Calculated properties

Formula	Case	Theory	Remark	Isotropic ⁶⁹Ga hyperfine coupling a [MHz]	Axial ⁶⁹Ga hyperfine coupling b (A∥ = a + 2b) [MHz]
wurtzite gallium mononitride	Re on the Ga site, charge +1, spin 1/2, about Cs symmetry, nucleus: Ga with 4 N at 1.92 to 2.00 Å, 3.1 Å from the atom with the most spin, mean of 4 alike	PBEsol on HSE06 geometries	the isotropic part lacks core polarization	103	5.83